Computed values

Q: What does HSE12s give for V2YGe2 (I4/mmm, No. 139)?
A: The volume is 17.0 Å³ per atom.

Task: estimate the HISS result for CuRu2 (I4/mmm, No. 139).
Answer: volume 12.8 Å³ per atom